Calculated properties

1. the gas-phase dissociative ionization e⁻ + WOF4(NHMe2) → WF4(NHMe2)⁺ + O + 2 e⁻: ωB97M-V//ωB97X-D3(BJ) (remark: not checked against measurements) thermochemical threshold at 0 K 14.23 eV
2. α-cristobalite SiO2(101) with an F coverage of 4.9 nm⁻², ligand transfer F* + Hacac → acac* + HF, which hands acac to a top Si atom (originally bonded to 3 O and 1 F), 1.63 nm² cell: rev-vdW-DF2//r²SCAN+rVV10 (remark: not checked against measurements; the product has a lower form) reaction energy ΔE = E(separated products) − E(separated reactants) 0.89 eV, desorption energy of the gaseous reaction product 0.48 eV